Simulation summary

1. amorphous InGaZnO4 generated with a cooling rate of 3 K/ps, O atom (bonded to 1 In, 2 Ga and 1 Zn; 2.18 Å from the defect) at an O vacancy (charge +2; the missing O was bonded to 1 In, 1 Ga and 2 Zn; nearest metals Zn at 1.8 Å, Zn at 1.8 Å, Ga at 2.7 Å, In at 3.0 Å and Zn at 3.0 Å): HSE06 on r²SCAN geometries (remark: such values missed their lab check; a learned potential made the glass; includes a lasting rearrangement of the glass) NQCC C_Q for ¹⁷O -3.29 MHz
2. amorphous SiBCN with 8% H (modelled as Si28B24N54C8H10), reaction B-C + NH3 → B-NH2 + H-C of one molecule with one B-C bond, at one 1.57 Å bond picked as typical, with the attacked B bonded to 2 N and 1 C, and the leaving C to 2 B and 2 Si at angles of 108°, 113° and 114° to the bond: r²SCAN+rVV10 (remark: the glass is a bond-switching model; this glass's gap and easiest reactions may be those of defects) ΔE_ZPE (free gas + empty glass → pre-reactive complex) 0.16 eV, transition-state ΔZPE with respect to the free molecule and the bare glass 0.06 eV, ZPVE contribution to the reaction energy ΔE_r (w.r.t. the gas-phase reactant and guest-free glass) 0.16 eV
3. α-cristobalite SiO2(101) slab bearing 4.9 NH2 per square nanometer of surface, band of the symmetric N-H stretch of weakly hydrogen-bonded NH2 bonded to Si (the lower in wavenumber of 2 such; 4 modes per cell) at the reacting site before the step N-H* + HfCl4 → N-HfCl3* + HCl, 1.6 nm² cell: r²SCAN+rVV10 (remark: one of several forms of this termination) average length of the stretching bonds 1.018 Å, bond-parallel Cartesian force constant k_∥ between the two bonded atoms 40.0 eV/Å², hydrogen-to-nitrogen distance in the hydrogen bond 2.44 Å
4. polar orthorhombic (Pca21) HfO2 with Sn on 3.12% of the cation sites and uncompensated vacancies on 1.56% of the O sites, stress-free, one quasi-random Hf31SnO63 cell, single domain, axis 1 the long one and 3 along the polarization as counted from fluorite: PBEsol (remark: not checked against measurements) elastic stiffness constant C11 371 GPa, elastic stiffness constant C22 373 GPa, elastic stiffness constant C33 371 GPa, elastic stiffness constant C23 122 GPa, elastic stiffness constant C13 108 GPa, elastic stiffness constant C12 139 GPa